PET-OMat-S (machine-learned potential) run on NbW2(10-10) slab [P-3m1], 11.7 Å slab finished: surface energy γ = 3.27 J m⁻²
GGA-PBE run on Ni2GeSi(010) slab [Pmc2_1], 5.7 Å slab finished: surface energy γ = 1.86 J m⁻²
GGA-PBEsol run on TaNbC [P3m1] finished: density of states within about 0.2 eV of the Fermi energy = 0.301 states/eV per atom, Voigt–Reuss–Hill shear modulus = 128.2 GPa, Young's modulus (Voigt–Reuss–Hill average) = 329.2 GPa, C11 = 464.5 GPa, C12 = 158.5 GPa, C13 = 137.9 GPa
GGA-PBE run on Ga3AsSb2(11-20) slab [P3m1], 6.4 Å slab finished: electron affinity χ = 4.51 eV
PET-OMat-S (machine-learned potential) run on γ-MoC [P-6m2], neutral C interstitial, 36-atom cell, C-rich finished: defect formation energy = 4.38 eV
HSE06@PBE run on Al4PAs3 [Cm], (010) surface, 4.0 Å film finished: calculated electronic band gap = 2.73 eV
PBE0 run on InAlAsSb [P3m1] finished: calculated maximum bandgap in the neighbourhood of the Fermi energy = 1.555 eV, calculated energy separation between the highest filled and lowest empty states = 1.555 eV
r2SCAN+D3(BJ) run on beta-Si3N4 [P63/m], (0001) surface, 5.8 Å film finished: electron affinity χ = 3.55 eV; vs experiment: Si3N4 (amorphous): electron affinity 2.1 eV
PET-OMat-S (machine-learned potential) run on HfZr2N3 [P2/m], neutral Zr vacancy (site 2 of 3), 24-atom cell, from the pure elements finished: defect formation energy = 2.42 eV
MACE-MPA-0 (machine-learned potential) run on monoclinic zirconium dioxide(010) slab [P2_1/c], 5.2 Å slab finished: surface energy γ = 2.11 J m⁻²; vs experiment: ZrO2 (monoclinic, P21/c): mean surface energy 3.4 J/m² (surface enthalpy, anhydrous surface, averaged over facets, calorimetry on nanoparticles)
GGA-PBE run on PtCoO2 delafossite, Fe_Co center, ε_biaxial = -2.25%, strain plane (0001) in the ordered-cell basis, Fe doping level 14.3% finished: a-axis lattice constant = 2.788 Å, unit-cell edge length c = 18.15 Å, mean dopant–neighbour distance over the 6 closest atoms = 1.900 Å, change in average atomic volume = 0.235 %
PET-OMat-S (machine-learned potential) run on TiMoN(11-20) slab [P3m1], 4.5 Å slab finished: surface energy γ = 2.54 J m⁻²